Sc2InAl2GaN6 (Pm) / SOGGA / mixing energy relative to Sc2InGa3N6 and Sc2InAl3N6 in the Pm structure 9.113 meV per atom